Calculated properties

r2SCAN+U gives Ni₇O₂₄P₆Tl₄ (Cm) an elastic stiffness constant C46 of 0.7 GPa.